According to PET-OMat-S (machine-learned potential), Heusler GdPd2In ((001)-plane biaxial strain: +2%, cell clamped out of plane) (remark: without LO-TO splitting) has a highest optical phonon frequency at Γ of 122 cm⁻¹.

According to HSE06+D3(BJ), AuNO2F6 (P2/m) (at 0.5 GPa) (remark: without LO-TO splitting) has a highest optical phonon frequency at Γ of 2522 cm⁻¹.

According to HSE06, tetragonal yttrium dicarbide (+1% isotropic strain within the (001) plane) (remark: without LO-TO splitting) has a highest optical phonon frequency at Γ of 1722 cm⁻¹.

At the PET-OMat-S+D3(BJ) (machine-learned potential) level, P4Se3 (Pnma) (remark: without LO-TO splitting) shows a highest optical phonon frequency at Γ of 483 cm⁻¹.

According to PBEsol, WMoPt4 (P4/mmm) (remark: without LO-TO splitting) has a highest optical phonon frequency at Γ of 237 cm⁻¹.

According to optPBE-vdW, hafnium ditelluride (P6_3mc) (remark: without LO-TO splitting) has a highest optical phonon frequency at Γ of 177 cm⁻¹.

At the SevenNet-0 (machine-learned potential) level, Cs2Cd2F4BrCl (I4mm) (remark: without LO-TO splitting) shows a highest optical phonon frequency at Γ of 364 cm⁻¹.

According to r2SCAN, V9Ti2Re (Cmmm) (remark: without LO-TO splitting) has a highest optical phonon frequency at Γ of 278 cm⁻¹.

At the r2SCAN level, Sn2GeSi (C2) (uniaxial [100] strain of +1.2%) (remark: without LO-TO splitting) shows a highest optical phonon frequency at Γ of 426 cm⁻¹.

At the PET-OMat-S (machine-learned potential) level, CuIr3 (Cmmm) (remark: without LO-TO splitting) shows a highest optical phonon frequency at Γ of 210 cm⁻¹.

At the rVV10 level, CaClI (C2/m) (at 0.5 GPa) (remark: without LO-TO splitting) shows a highest optical phonon frequency at Γ of 241 cm⁻¹.

At the PBEsol level, TlAlPAs (Cc) (remark: without LO-TO splitting) shows a highest optical phonon frequency at Γ of 430 cm⁻¹.